α-Al2O3 (space group R-3c), C on Al's site next to Zn on Al's site, in its lowest form at each charge / r2SCAN meta-GGA (remark: not checked against measurements) / Ω_rel for q = +1 with EF at the valence-band maximum 6.4 Å³ / relaxation volume at charge +1, Fermi level at the bottom of the conduction band 14.3 Å³
[Ba(NH3)(OH)(H2O)6]⁺(aq), distorted dodecahedral, singlet / ωB97M-V/SMD//B3LYP-D4 with no outer waters / Ba charge in Knizia's intrinsic atomic orbital scheme 1.83 e / intrinsic atomic orbital charge on the ammonia ligand 0.03 e / IAO partial charge of the OH ligand -0.82 e / average H2O ligand charge (IAO) -0.01 e / intrinsic atomic orbital (IAO) charge of the most positive hydrogen 0.422 e
clean (010)-oriented NiSi surface (Pnma convention, b shorter than a and c), C atom (bonded to 3 H and C) of intact adsorbed BuSH, surface coverage 0.89 nm⁻² / r²SCAN ΔSCF on r²SCAN+rVV10 geometries (remark: its lab check passed, but had no case like this; the thin slab distorts; the surface is metastable, as it has a lower form; at best metastable, as a reacted form is lower; the hole is probably overscreened in this small cell) / C 1s binding energy (referenced to the Fermi level, calibrated to one measured line) 284.75 eV
hexagonal La2O3 (space group P-3m1), C substituting for La, total magnetization (μB): 1 for q = +2, 0 for q = +1 / HISS (remark: the same atoms are lower as another defect; the host itself traps this carrier about as well; this method missed its lab check) / (2+/+) thermodynamic transition level above the valence band edge 1.07 eV / (2+/+) thermodynamic transition level below the conduction band edge 4.82 eV
gas-phase reaction SiCl3NH2 + NH3 → SiCl2(NH2)2 + HCl / ωB97M-V//ωB97X-D3(BJ) / ΔrH(298 K) 13.7 kJ/mol / ΔG of reaction at 100 °C and 1 bar 17.5 kJ/mol / ΔG of reaction at 200 °C and 1 bar 18.1 kJ/mol / ΔG of reaction at 300 °C and 1 bar 18.5 kJ/mol / ΔG of reaction at 400 °C and 1 bar 18.7 kJ/mol
InN (P63mc) at a doping level of 2.0×10²¹ cm⁻³ (6.25% substitution of N by Te), periodically repeated neutral dopants, lattice constants fixed at the undoped r2SCAN values, no SOC / TASK on r²SCAN geometries (remark: the same calculation in HSE06 missed its lab check) / Drude effective mass in the c direction of the dopant-free host with the same number of electrons in rigid bands 0.498 m_0 / free-carrier optical mass for light polarized perpendicular to c (rigid-band host, equal electron concentration) 0.539 m_0
Si-H bond cleavage in SiH2(GeH3)-H (SiGe cluster model) by aqueous NH2O⁻, explicit solvation by 3 further H2O, 1 mol dm⁻³ etchant, by an associative mechanism / B3LYP-D4/C-PCM (remark: this method missed its lab check) / Gibbs free energy rise ΔG (25 °C, between the two barrier-defining points of ωB97M-V) 80.6 kJ/mol
TiSi (space group Pnma), Al migration by the vacancy mechanism, on Si's site, paired with a vacancy of Si, axes b < c < a / RPBE on r²SCAN geometries (remark: not checked against measurements; activation energies built on it missed their lab check) / activation energy for migration in the [100] direction 2.78 eV / Em (3D), upper bound 2.88 eV / E_saddle,max (solute hops) − E_min (solute–vacancy pair) 2.78 eV
wurtzite-type ZnO containing Zr at 4.17% of cation sites and charge-balancing cation vacancies at 4.17% of cation sites, zero stress, single Zn44Zr2O48 SQS, monodomain state / DFT-LDA (remark: the same calculation in r2SCAN+rVV10 missed its lab check) / d33 piezoelectric coefficient 15.1 pm/V / d31 piezoelectric coefficient -7.2 pm/V / d15 piezoelectric coefficient -14.4 pm/V / effective piezoelectric coefficient d33,f of a clamped film along c 6.62 pm/V
aqueous-phase HF2⁻ attack cleaving the Nb–N linkage of the NbO(OH)2-NHNbO(OH)2 cluster representing an oxidized niobium nitride surface, 3 extra explicit H2O, [etchant] = 1 M, incoming ligand coordinates to the metal first / ωB97M-V/C-PCM//B3LYP-D4 (remark: this method missed its lab check; includes the metal's uptake of water; the metal may hold too few waters; forms with a further bridge, which can be much lower, were left out) / complexation free energy at 25 °C (reactant complex minus separated reactants) -100.9 kJ/mol / Gibbs free energy change at 25 °C from the separated reactants to transition state 1 (Nb-F bond-forming step) -87.7 kJ/mol / free energy of intermediate 1 (bond not yet cleaved, new ligand other than water bound to the metal) at 25 °C with respect to the separated reactants -140.6 kJ/mol / ΔG of the second intermediate vs. separated reactants (bond intact, new ligand other than H2O on the metal, 25 °C) -166.6 kJ/mol / Gibbs free energy of the product complex relative to the separated reactants at 25 °C -220.2 kJ/mol
gas-phase dissociative electron attachment e⁻ + MoOCl(NEtMe) → MoOCl⁻ + NEtMe / CCSD(T)//ωB97X-D3(BJ) (remark: not checked against measurements; some of this molecule's thresholds have a large triples correction; a ground state's spin is unsure) / 0 K thermochemical threshold energy 1.93 eV
clean Si(001)-2×1, strained by +1.5% in its plane, neutral P atom on Si's site, cell area 2.44 nm² / r²SCAN+rVV10 (remark: the reference's carrier lies at the surface, so it depends on that one's depth) / mean length of the P atom's bonds to the host (in the sixth atomic layer) 2.36 Å / mean length of the P atom's bonds to the host (in the ninth atomic layer) 2.36 Å
NiGa (space group Pm-3m), (1 1 1) slab, Ni-terminated side of a relaxed Ga/Ni-terminated slab, 16.6 Å thick, 1×1 surface cell, interlayer spacing 0.83 Å at the cut, Ni atom 1.24 Å beneath the outermost atom / r2SCAN meta-GGA / out-of-plane displacement Δz from the bulk site (positive outward) 0.12 angstrom / in-plane displacement from the bulk position 0.00 angstrom / partial charge from Bader analysis -0.19 e / shortest Ni-Ga interatomic distance 2.535 angstrom
4H-SiC, Cl–Ti complex (Cl(C)–Ti(Si)), 4H polytype, charge -1, spin 1, on the quasi-cubic site of C and the quasi-cubic site of Si, about Cs symmetry, nucleus: Si with 4 C at 1.82 to 1.94 Å, 2.69 Å from the atom with the most spin, mean of 2 alike / DD-PBE0 on HSE06 geometries / ∫(ρ↑ − ρ↓) dV over the atom's Voronoi cell 0.044 electrons
alpha-cristobalite SiO2 (101) surface carrying 4.9 × 10¹⁴ single silanols/cm², band of the C-H stretch of CH bonded to two C and Hf (mixed with the O-H stretch of hydrogen-bonded OH bonded to Si; 11 modes per cell) at the reacting site after the step O-Hf(C5H5)2Cl* + H2O → O-Hf(C5H5)2(OH)* + HCl (earlier: HfCp2Cl2 binds at O-H and loses Cl as HCl), 1.6 nm² surface cell / r²SCAN+rVV10 (remark: not checked against measurements; the product may have lower forms) / integrated IR absorption intensity per cell, polarised along the surface normal 240 km/mol
diamond-cubic Ge (space group Fd-3m), Fe substitutional, ground-state structure at each charge state q / r2SCAN meta-GGA (remark: the spin is unsure; one charge would lose its carrier to a band) / (-/2-) thermodynamic transition level above the valence band edge 0.50 eV / linear pressure coefficient of ε(-1/-2) − E_VBM 5 meV/GPa / shift per unit pressure of the (-1/-2) trap depth measured from the conduction band edge, EC − ET 42 meV/GPa; vs experimental value: Ge (Fd-3m): defect level above the valence band = 0.52 eV (for Fe, acceptor, second of two levels)
wurtzite GaN, Cd–Si complex (Cd(Ga)–Si(Ga)), charge +1, spin 1/2, about C1 symmetry, nucleus: N with 3 Ga at 1.95 Å and 1 Cd at 2.27 Å, with the most spin / r²SCAN on HSE06 geometries / quadrupolar coupling constant CQ for nitrogen-14 2.14 MHz / ∫(ρ↑ − ρ↓) dV over the atom's Voronoi cell 0.395 electrons
amorphous InGaZnO4 with a surface OH density of 6.9 nm⁻², gain peak (mostly the O-H stretch of hydrogen-bonded OH bonded to Mo) in the infrared difference spectrum (after less before, reacting groups only, field normal to the surface, 20 cm-1 line width) of the step O-MoO2Cl* + H2O → O-MoO2(OH)* + HCl (earlier: MoO2Cl2 binds at O-H and loses Cl as HCl), 1.2 nm² surface cell / r²SCAN+rVV10 (remark: such values missed their lab check in r2SCAN+rVV10; one small patch, and a learned potential made the glass; the product may have lower forms) / harmonic wavenumber 1806 cm-1
gaseous LaH(NEtMe)2, name: bis(ethylmethylamido)hydridolanthanum / ωB97M-V//ωB97X-D3(BJ) (remark: not checked against measurements) / IP_vert 7.48 eV / adiabatic ionization potential 6.75 eV / EA_vert 0.16 eV / adiabatic EA 0.32 eV / vertical detachment energy (VDE) of the anion 0.48 eV
rutile GeO2 (space group P42/mnm), F–vacancy complex (F(O)–V(O)), charge 0, spin 1/2, about C2v symmetry, nucleus: O with 3 Ge at 1.87 to 1.92 Å, 3.48 Å from the atom with the most spin, mean of 4 alike / r²SCAN on HSE06 geometries (remark: in a test radical the isotropic part was over 25% off the all-electron value) / ¹⁷O Fermi contact term -3.07 MHz / A_dip(¹⁷O) (A∥ = A_iso + 2A_dip) -0.22 MHz
aqueous reaction of water with the GaN model cluster GaCl2(H2O)-NHGa(OH)2(H2O) that breaks the Ga–N bond, 3 extra explicit H2O, pure water, hydrolysis reaction / ωB97M-V/SMD//B3LYP-D4 (remark: this method missed its lab check; includes the metal's uptake of water; the metal may hold too few waters; forms with a further bridge, which can be much lower, were left out) / electronic energy ΔE of the prereaction complex referenced to the free reactants -61.6 kJ/mol / ΔE_elec(TS, Ga–N cleavage) vs. separated reactants -0.1 kJ/mol / ΔE_elec of the product complex vs. separated reactants -78.9 kJ/mol
atomic H on Al–Ir-terminated IrAl(110) in the presence of 15.6 adsorbed Al per nm², supercell area of 1.02 nm² / rev-vdW-DF2 / q_Bader(ads) -0.85 e / work function shift upon adsorption -0.05 eV / highest harmonic vibrational frequency of the adsorbate 1440 cm-1
monoclinic ZrO2(-111) hydroxylated to 4.5 bridged OH groups/nm², surface O atom (bonded to 3 Zr, and to Hf of the adsorbate; 0.6 Å below the adsorbate-free surface's top heavy atom) beside intact adsorbed HfBr4, surface coverage 0.75 nm⁻² / PBEsol ΔSCF on r²SCAN+rVV10 geometries (remark: its lab check passed, but had no case like this; a bond of the surface opens) / O 1s core-level binding energy (CLBE, from the surface's pre-adsorption vacuum level, aligned to one measured peak) 535.09 eV / O 1s CLS relative to the substrate component 0.26 eV
aqueous-phase [Cu(C4H4O4)(H2O)]−, distorted T-shaped, singlet, ligand bound by 2 carboxyl O; ligand, in any protonation state: succinate / ωB97M-V/SMD//B3LYP-D4 with no outer waters / HOMO energy -8.164 eV / E_LUMO (possibly a diffuse state) 0.679 eV / solvation free energy (continuum model) -339.0 kJ/mol / electric dipole moment μ (centre-of-mass origin) 13.88 D